Simulation summary

ωB97M-V//r2SCAN+rVV10 run on amorphous ZrF4, reaction Zr* + 4 F* + 4 C2H6(g) → Zr vacancy + Zr(C2H5)4(g) + 4 HF(g) at a top Zr atom (originally bonded to 6 F), 1.39 nm² cell (remark: r2SCAN+rVV10 missed its lab check on which materials etch; one site of one small amorphous model) finished: overall energy of reaction per atom etched = 13.16 eV
RPBE//r2SCAN+rVV10 run on six-coordinate site of α-AlF3(01-12), reaction Al* + 3 F* + 2 NMe3(g) → Al vacancy + AlF3(NMe3)2(g) at a top Al atom (originally bonded to 6 F), 1.92 nm² cell (remark: not checked against measurements) finished: overall energy of reaction per atom etched = 1.43 eV